When Be2AsI (space group C2/m) is calculated with r2SCAN+rVV10, the net magnetization is 0.00 Bohr magnetons per atom.
When Cd2B2O5 (space group P-1) is calculated with r2SCAN+rVV10, the modulus of rigidity (G) is 32 GPa and the Young's modulus is 88 GPa.
When TlSnF3 (space group Cm) is calculated with r2SCAN+rVV10, the V/N is 18.6 A^3/atom.
We ran r2SCAN on tetragonal Al$_{2}$GaInSb$_{4}$ (space group I-4) and found that its net magnetization is 0.00 Bohr magnetons per atom.
When hexagonal AgRb$_{3}$Cl$_{2}$ (space group P-62m) is calculated with PBE, the net magnetization is 0.00 Bohr magnetons per atom.
We ran HSE06 on CsHgCl3 (space group P4/mmm) and found that its calculated minimum direct band gap is 3.86 eV.
We ran PBE on spinel Ti$_{2}$MgS$_{4}$ and found that its highest magnetic moment on any atom is 0.68 μ_B, its magnetization is 0.15 T, its unsigned degree of spin polarisation at E$_{F}$ is 73 % and its energy by which FM order is favored over the best competing order is 5 meV per magnetic atom.
We ran r2SCAN+rVV10 on rhombohedral Zr$_{2}$MgLi (space group R-3) and found that its mass density is 4.13 g cm⁻³, its ΔE vs. competing phases is 200 meV atom⁻¹, its E$_{coh}$ is 3.68 eV/atom and its N(E$_{F}$) is 0.58 per eV per atom.
We ran r2SCAN on trigonal Zr$_{2}$Ge$_{2}$N$_{5}$ (space group P-3m1) and found that its mass density is 6.01 g cm⁻³, its ΔE vs. competing phases is 107 meV atom⁻¹ and its N(E$_{F}$) is 0.12 per eV per atom.
When orthorhombic FeMnF$_{8}$ (space group Imm2) (element: Li) is calculated with r2SCAN+U, the mean potential for lithium intercalation is 6.72 V and the Li intercalation capacity is 99 mAh/g.
We ran r2SCAN on K2PdTe2 (space group Immm) and found that its heat of formation is -0.95 eV/atom.
We ran r2SCAN on fergusonite lutetium tantalate (space group C2/c) and found that its bulk modulus B$_{0}$ is 174 GPa.
When cubic PdAgK$_{2}$Cl$_{6}$ (space group Fm-3m) is calculated with r2SCAN+rVV10, the calculated E$_{g}$ is 0.00 eV.
We ran r2SCAN on PON (space group P212121) and found that its net magnetization is 0.00 Bohr magnetons per atom.
We ran r2SCAN+rVV10 on K3Rh8As4Te4 (space group I4/mmm) and found that its V/N is 23.5 A^3/atom.
In the lab, KI (Fm-3m) shows a band gap of 6.32 eV (from Wannier series limit, n=1 and 2 lines, optical exciton series). When tetragonal potassium iodide (KI) (space group I4$_{1}$/amd) is calculated with PBE, the calculated minimum direct band gap is 3.11 eV.
When orthorhombic EuLiO$_{2}$ (space group Pnma) is calculated with r2SCAN, the mass density is 6.04 g cm⁻³, the ΔE vs. competing phases is 15 meV atom⁻¹ and the E$_{coh}$ is 5.05 eV/atom.
When Na2ZnAc2S5 (space group P63mc) is calculated with r2SCAN+rVV10, the heat of formation is -1.79 eV/atom.
We ran r2SCAN on trigonal TiCu$_{2}$Cl$_{6}$ (space group P-3) and found that its mass density is 3.15 g cm⁻³ and its E$_{coh}$ is 3.52 eV/atom.
When monoclinic ordered Cs$_{0.5}$Rb$_{0.5}$Au (space group C2/c) is calculated with r2SCAN, the V/N is 37.9 A^3/atom.
We ran HSE06 on trigonal LiKSiF$_{6}$ (space group P312) and found that its calculated E$_{g}$ is 9.73 eV.
When BaLaAgCuO4 (space group P4mm) is calculated with r2SCAN linear response, the magnon bandwidth from linear-response theory is 495 meV, the Curie-Weiss temperature from linear response is -291 K and the magnon velocity v$_{m}$ calculated by the linear-response method is 159.6 km/s.
We ran r2SCAN on rhombohedral CuPt$_{2}$Th (space group R-3m) and found that its mass density is 15.70 g cm⁻³, its ΔE vs. competing phases is 151 meV atom⁻¹, its E$_{coh}$ is 6.14 eV/atom and its N(E$_{F}$) is 0.49 per eV per atom.
Measurements on In2Te3 (cubic, F-43m) find a formation enthalpy of -191 kJ/mol. We ran r2SCAN+rVV10 on rhombohedral indium(III) telluride (In$_{2}$Te$_{3}$) (space group R3m) and found that its heat of formation is -0.39 eV/atom.
When trigonal Ni$_{2}$CdO$_{3}$ (space group P-3m1) (start: HSE06) is calculated with G0W0 from HSE06, the G₀W₀(HSE06) fundamental gap is 2.90 eV, the spin-conserving E$_{g}$^dir (G0W0/HSE06) is 2.90 eV, the spin splitting of the conduction band edge (HSE06+G0W0) is 0.00 eV and the valence band edge spin splitting (HSE06+G0W0) is 0.00 eV.
We ran r2SCAN on hexagonal TlCdBa (space group P6$_{3}$/mmc) and found that its V/N is 33.5 A^3/atom.
When orthorhombic barium tetraborate (BaB$_{4}$O$_{7}$) (space group Pnma) is calculated with r2SCAN, the heat of formation is -2.81 eV/atom.
We ran r2SCAN on Ti7B10C2 (space group R-3m) and found that its net magnetization is 0.00 Bohr magnetons per atom.
When tetragonal magnesium acetylide (MgC$_{2}$) (space group P4$_{2}$/mnm) is calculated with evGW0, the calculated E$_{g}$ is 4.80 eV.
When tetragonal Ni$_{4}$Fe$_{2}$CsSe$_{2}$ (space group P4/mmm) is calculated with PBE, the highest magnetic moment on any atom is 2.97 μ_B, the magnetization is 0.00 T, the unsigned degree of spin polarisation at E$_{F}$ is 0.0 % and the energy by which FM order is favored over the best competing order is 0.0 meV per magnetic atom.
When Na2S2O7 (P-1) is measured, the formation enthalpy is -1925.1 kJ/mol (298 K). We ran HSE06 on Na2S2O7 (space group Fmm2) and found that its heat of formation is -1.62 eV/atom.
When L21 MnRu$_{2}$Si is calculated with r2SCAN, the V/N is 12.7 A^3/atom.